{"formula": "cubic CoZrF6", "sg": "Fm-3m", "xc": "HSE", "max. atomic spin moment ms [Bohr magnetons]": 2.697}
{"formula": "KNi3F7", "sg": "Imma", "xc": "PBE+U", "max. atomic spin moment ms [Bohr magnetons]": 1.850}
{"formula": "trigonal cesium lithium iron fluoride (Cs₂LiFeF₆)", "sg": "P-3m1", "xc": "GGA-PBE", "max. atomic spin moment ms [Bohr magnetons]": 3.907}
{"formula": "tetragonal Gd-Ru-Ga compound Gd₂Ru₅Ga₉", "sg": "I4/mmm", "xc": "PBE+U", "max. atomic spin moment ms [Bohr magnetons]": 6.910}
{"formula": "AgVTe3O12", "sg": "P2", "xc": "PBE+U", "max. atomic spin moment ms [Bohr magnetons]": 0.000}
{"formula": "rhombohedral lithium nickel titanium oxide (Li₂NiTi₃O₈)", "sg": "R3", "xc": "PBE+U", "max. atomic spin moment ms [Bohr magnetons]": 1.800}
{"formula": "Eu2BN2I", "sg": "P21/m", "xc": "PBE+U", "max. atomic spin moment ms [Bohr magnetons]": 6.730}
{"formula": "orthorhombic lithium barium iron oxide (LiBa₂Fe₃O₆)", "sg": "Fmmm", "xc": "r²SCAN", "max. atomic spin moment ms [Bohr magnetons]": 3.550}
{"formula": "Cr4S3Se3", "sg": "R3", "xc": "GGA-PBEsol", "max. atomic spin moment ms [Bohr magnetons]": 2.587}
{"formula": "rhombohedral Zr-Co-Al compound Zr₃Co₈Al", "sg": "R3m", "xc": "GGA-PBE", "max. atomic spin moment ms [Bohr magnetons]": 0.860}
{"formula": "orthorhombic MnZnGeO₄", "sg": "Pnma", "xc": "r²SCAN", "max. atomic spin moment ms [Bohr magnetons]": 4.570}
{"formula": "orthorhombic strontium yttrium cobalt oxide (SrY₂CoO₅)", "sg": "Immm", "case": "biaxially strained by -2.4% in the (001) plane", "xc": "GGA-PBEsol", "remark": "doubtful: the k-mesh, or the interpolation on it, may be too coarse", "max. atomic spin moment ms [Bohr magnetons]": 1.669}
{"formula": "hexagonal calcium cobalt boride (CaCo₆B₄)", "sg": "P6/mmm", "xc": "GGA-PBE", "max. atomic spin moment ms [Bohr magnetons]": 0.130}
{"formula": "inverse spinel NiCo₂O₄", "sg": "Imma", "xc": "r²SCAN", "max. atomic spin moment ms [Bohr magnetons]": 2.500}
{"formula": "ilmenite-type MnSnO₃", "sg": "R-3", "case": "+1.5% uniaxial strain parallel to [1-100]", "xc": "DFT-LDA", "max. atomic spin moment ms [Bohr magnetons]": 4.724}
{"formula": "monoclinic strontium iron molybdenum oxide (Sr₃Fe₂MoO₉)", "sg": "C2/m", "xc": "PBE+U", "max. atomic spin moment ms [Bohr magnetons]": 4.250}
{"formula": "orthorhombic VTaO₂Se₂", "sg": "Cmmm", "xc": "r²SCAN", "max. atomic spin moment ms [Bohr magnetons]": 1.843}
{"formula": "Y3Mn2Bi3O14", "sg": "R-3m", "xc": "PBE+U", "max. atomic spin moment ms [Bohr magnetons]": 4.650}
{"formula": "monoclinic iron zirconium vanadium oxide (FeZrVO₆)", "sg": "C2/m", "xc": "PBE+U", "max. atomic spin moment ms [Bohr magnetons]": 4.280}
{"formula": "tetragonal lead tin ruthenium oxide (Pb₃SnRu₂O₉)", "sg": "P4/mmm", "case": "biaxially strained by +1.5% in the (110) plane", "xc": "GGA-PBE", "max. atomic spin moment ms [Bohr magnetons]": 1.294}
{"formula": "rhombohedral magnesium nickel iron oxide (MgNiFe₄O₈)", "sg": "R3m", "case": "at a pressure of 3 GPa", "xc": "SCAN", "max. atomic spin moment ms [Bohr magnetons]": 4.079}
{"formula": "Mn3TeO6", "sg": "R-3", "xc": "GGA-PBEsol", "remark": "not the ground state", "max. atomic spin moment ms [Bohr magnetons]": 4.434}
{"formula": "LaGdW2N6", "sg": "Amm2", "xc": "PBE+U", "max. atomic spin moment ms [Bohr magnetons]": 6.850}
{"formula": "rhombohedral SbFeNi₂O₆", "sg": "R3", "xc": "GGA-PBE", "max. atomic spin moment ms [Bohr magnetons]": 1.512}